compound, case, theory, Bader charge on Si [e], "Δz(Si), outward positive [Å]", minimum Si-surface bond length [Å], number of remaining Si–surface bonds
α-cristobalite SiO₂(101) with an F coverage of 4.9 nm⁻², "top Si atom (originally bonded to 3 O and 1 F) carrying 1 H (the surface has 1 F fewer), 1.63 nm² cell", r²SCAN+rVV10, 3.24, 0.05, 1.62, 3